Calculated properties

We ran ωB97X-D3(BJ) on gaseous Pd(PF3)3⁺ (doublet, cation of: tris(trifluorophosphine)palladium) and found that its zero-point vibrational energy is 0.877 eV.
We ran ωB97X-D3(BJ) on gaseous Zr(NMe2)(OH) (name: (dimethylamido)(hydroxo)zirconium) (remark: a ground state's spin is unsure) and found that its zero-point vibrational energy is 2.569 eV.
We ran ωB97X-D3(BJ) on gaseous MoMe5⁻ (triplet, anion of: pentamethylmolybdenum) and found that its zero-point vibrational energy is 4.699 eV.
When gaseous Cu(OMe)2 (name: dimethoxocopper) is calculated with ωB97X-D3(BJ), the zero-point vibrational energy is 2.256 eV.